Simulation summary

Within TASK, defect complex V_O + 2 H near the heterointerface of an amorphous SiO₂ film on amorphous InGaZnO₄ (0.8 angstroms inside the InGaZnO₄ (amorphous) from interface 1) (remark: one site in one model; one charge is only metastable; the passivant doesn't stay bonded at the defect; includes a wider rearrangement of the stack; an unsure charge correction; its depth differs with its charge; the same calculation in HSE06 missed its lab check) is found to have a +4/+3 CTL referenced to the VBM of amorphous InGaZnO₄ of 2.97 eV.
Within HISS, H_i point defect near the interface of a-Al₂O₃ on a-InGaZnO₄ (0.8 Å from interface 1 in a-InGaZnO₄, bonded to 1 O for q = +1 and to 1 Ga + 1 Zn for q = -1) (remark: one site in one model; one charge is only metastable; the same calculation in HSE06 missed its lab check) is found to have a +1/-1 CTL referenced to the VBM of amorphous InGaZnO₄ of 4.58 eV.
Within HISS, O_i point defect near the interface of a-HfO₂ on a-InGaZnO₄ (1.8 Å into the amorphous HfO2 from interface 1, bonded to 3 Hf at charge +2, bonded to 1 Ga + 2 Hf + 1 In at charge -2) (remark: one site in one model; a metastable level in HSE06; the defect moves or rebonds away from this site; the same calculation in HSE06 missed its lab check) is found to have a +1/0 CTL referenced to the VBM of amorphous InGaZnO₄ of 1.83 eV.